Compound, Symmetry, Method, Result
monoclinic O5 P1 Pd1 Sr1, C2/c, r2SCAN, absorptive part of the interband relative permittivity at 3 eV 2.8; absorptive part of the interband relative permittivity at 5 eV 0.83
hexagonal Pd1 Sc1 Sn1, P-62m, r2SCAN, unscreened plasma frequency 2.92 eV; √⟨v_F²⟩ 4.77 ×10⁵ m/s; ρ·λ 28.3 ×10⁻¹⁶ Ω m²; smallest principal plasma frequency 1.27 eV; plasma frequency along the direction where it is highest 4.73 eV; ρλ along the most favorable axis 11.3 ×10⁻¹⁶ Ω m²
orthorhombic Cu1 S1 Se2 Sn1 Y1, Cmcm, r2SCAN shifted to the HSE06 gap, long-wavelength index of refraction 3.19; electronic contribution to the dielectric constant 10.2; 589 nm refractive index 3.78; long-wavelength birefringence 0.122; birefringence Δn at 589 nm 0.174; direct absorption edge (α = 1 μm⁻¹) 2.24 eV
cubic Cu1 Ir7, Fm-3m, r2SCAN, Ir–Cu nearest-neighbor distance 2.70 Å; Ir–Ir nearest-neighbor distance 2.70 Å
tetragonal Cu1 Hf1 Pd1 Ti1, P4mm, r2SCAN, reflectance (λ = 450 nm) 54 %; reflectance (λ = 550 nm) 57 %; reflectance (λ = 633 nm) 51 %; reflectance (λ = 650 nm) 50 %
triclinic C14H14B2N2O12Pt, P-1, r2SCAN+rVV10, zz component of the N electric-field-gradient tensor in its principal axis system 1.67 ×10²¹ V/m²; quadrupole asymmetry parameter for nitrogen 0.47; N quadrupolar coupling constant CQ (absolute value) 0.825 MHz; maximum nitrogen nuclear quadrupole resonance (NQR) frequency 0.717 MHz; zz component of the B electric-field-gradient tensor in its principal axis system 2.96 ×10²¹ V/m²; quadrupole asymmetry parameter for boron 0.29
orthorhombic Al1 Pt6 Ti5, Cmmm, r2SCAN, resistivity–mean free path product along the worst axis 16.6 ×10⁻¹⁶ Ω m²; degree of transport spin polarisation 2 %
monoclinic Ba2 Bi4 In2 La1, C2/m, r2SCAN+rVV10, absorptive part of the interband relative permittivity at 3 eV 17; absorptive part of the interband relative permittivity at 5 eV 6.7